Computed values

Calculations on one adsorbed Ir atom on an Au(100) substrate with r2SCAN+rVV10 (remark: this method missed its lab check on metal adatoms; functionals disagree on its spin; one such structure, met by chance) yield an E_ad from the free atom, after surface incorporation or rearrangement of -5.326 eV.
Calculations on the (V_{Si}–Hᵢ) defect complex in beta-silicon nitride (net spin moment: 0 μB for charge -1, 1 μB for charge -2, metastable defect configuration for charge -1) with HSE06 (remark: a lower electronic state was found; one charge is never the lowest (negative U); such energies were too low in their lab check) yield a vertical optical emission energy, conduction band to defect, charge -1 before capture of 4.68 eV, a vertical photoionization energy for electron emission from charge state -2 of 5.51 eV, a classical (Franck-Condon) emission energy for radiative hole capture at charge -2 of 0.26 eV and an optical ionization energy (vertical) for hole detrapping from charge -1 of 1.08 eV.
With DD-PBE0 on HSE06 geometries, we obtain for the (Al_{Hf}–Si_{Hf}) defect complex in ferroelectric orthorhombic hafnia (charge 0, spin 1/2, about C1 symmetry, nucleus: Hf with 7 O at 2.04 to 2.25 Å, 2.25 Å from the atom with the most spin) (remark: a lower, rearranged state exists; the electron may be partly the host's own; the isotropic part lacks core polarization) a Hf-177 isotropic HFCC of -13.1 MHz and an axial part (A∥ − A_iso)/2 of the ¹⁷⁷Hf hyperfine tensor of -0.51 MHz.
With HSE06, we obtain for F_{Sb} in tetragonal ordered Ga₀.₅Al₀.₅Sb [P4̄m2, tetragonal] (atomically ordered alloy) (remark: this charge state isn't settled) a nearest-neighbor F-Al distance (charge state 0) of 1.88 Å, a Δr(F) from the lattice site, q = 0 of 1.43 Å, a nearest-neighbor F-Al distance (charge state -2) of 1.78 Å and a Δr(F) from the lattice site, q = -2 of 1.39 Å.
With r²SCAN, we obtain for O diffusion along the Σ13 (320)[001] symmetric tilt grain boundary in fcc Cu (remark: this method missed its lab check) a relative energy of substitutional O, referenced to the most stable O state there of 0.12 eV and a ΔE(O_i) relative to the most stable O state there of 0.00 eV.
Calculations on In diffusion along the coincidence interface of Ir(111) with O-terminated α-quartz SiO2(0001) (matched at 13:4 surface cells, rotated by 13.9°, SiO2 strained by -0.4% and -0.4%) with RPBE (remark: the same calculation in r2SCAN missed its lab check; an idealized interface; metastable, as the host can rebuild around the defect; may depend on the cell's width) yield an activation energy for diffusion along [1̄01] (including any defect formation energy) of 1.85 eV, an activation energy for diffusion along [12̄1] (including any defect formation energy) of 1.85 eV, an activation energy in the easiest direction minus the bulk value of -1.82 eV and a difference between grain-boundary and bulk activation energies plus segregation energy (lowest-barrier direction) of -3.65 eV.
With r2SCAN with HSE06 band edges, we obtain for Mn_{Li} in ferroelectric lithium niobate [R3c, rhombohedral] (under the most favourable growth conditions for the dopant, Δμ_Mn = -0.5 eV and Δμ_Li = -1.75 eV relative to the elemental phases) (remark: not checked against measurements) a formation energy in the +5 charge state with the Fermi level at the valence band maximum of -10.87 eV, a formation energy in the +4 charge state with the Fermi level at the valence band maximum of -10.21 eV, a formation energy in the +3 charge state with the Fermi level at the valence band maximum of -9.55 eV, a formation energy in the +2 charge state with the Fermi level at the valence band maximum of -6.83 eV, a formation energy in the +1 charge state with the Fermi level at the valence band maximum of -3.86 eV and a formation energy in the 0 charge state with the Fermi level at the valence band maximum of 0.86 eV.
With r2SCAN-D4/SMD//B3LYP-D4, we obtain for Si-C scission of SiF₃-CF₃ by HF₂⁻ in water, modelling a low-k film before or after plasma exposure (plus 3 explicit H2O, etchant conc. 1 M, proceeding associatively) (remark: this method missed its lab check; the change with temperature is unreliable) a log10 of the reaction rate per bond in 1/s from the Eyring equation at 80 °C with 1 M etchant of -2.4.